DFT results

At the DFT-r2SCAN level, the (211) Cu5 O13 Sc5 surface (space group P1) (top layer O, then 2 O and, on the other side, top layer O, then O and 3 O) shows a mean surface energy of 0.93 J/m² and a mean tensile surface stress averaged over directions of 1.4 N/m.

At the DFT-r2SCAN level, the (0001) Bi1 Sc2 Se1 surface (space group R-3m) (top layer half a plane of Se, then Sc) shows an outer atoms move out from slab middle (Se) of -0.10 Å.

At the DFT-r2SCAN level, the (100) Ni4 P4 Ti3 surface (space group Pm) (top layer half a plane of Ti, then Ni) shows a work function of 3.15 eV.

At the DFT-r2SCAN level, Zn on Ga's site next to a vacancy of Ga in zinc-blende GaSb (space group F-43m) shows a binding energy (positive if they attract) (Zn_Ga(-1) + v_Ga(-2) → Zn_Ga–v_Ga(-3)) of -0.36 eV and a binding energy (positive if they attract) (Zn_Ga(-1) + v_Ga(-3) → Zn_Ga–v_Ga(-4)) of -0.64 eV.

According to DFT-r2SCAN, the (001) Ag6 Cr1 O8 Si1 surface (space group I4_1/amd) (top layer half a plane of Ag, then 4 O) has an outer atoms move out from slab middle (Ag) of -0.47 Å.

According to r²SCAN with HSE06 band edges, O-site N in La2 O6 Pd1 Zn1 (space group P2_1/c) (Wyckoff 4e, x = 0.26, y = 0.71, z = 0.04, equilibrated with the competing phases the compound would decompose into) has a formation energy with Fermi level in mid gap of 4.49 eV.

According to r²SCAN+rVV10 with HSE06 band edges, the S vacancy in β-SnS (space group Cmcm) (remark: further charges may be stable; By its imaginary polar vibration the perfect crystal would distort at 0 K, and these numbers are for the undistorted form) has a zero phonon line (hole capture at charge +1) of 0.29 eV, a relaxation energy (hole capture at charge +1) of 0.60 eV, a mean phonon energy (hole capture at charge +1) of 9 meV, a lower bound on the Huang Rhys factor (hole capture at charge +1) of 64.1 and a classical barrier to nonradiative capture (hole capture at charge +1) of 0.04 eV.

According to DD-RSH-CAM, the As vacancy in As4 Ga2 Si1 Zn1 (space group I-42m) (remark: further charges may be stable) has a transition level above valence band (+1/0) of 0.75 eV, a transition level below conduction band (+1/0) of 1.04 eV, a transition level above valence band (0/-1) of 0.92 eV, a transition level below conduction band (0/-1) of 0.87 eV, a transition level above valence band (-1/-3) of 1.52 eV and a transition level below conduction band (-1/-3) of 0.27 eV.